Calculated properties

PBEsol predicts that a (110) film of Fe2PtAu (about 8 Å thick, with Li for the outermost Au) has a magnetic moment per atom of 1.59 μ_B/atom.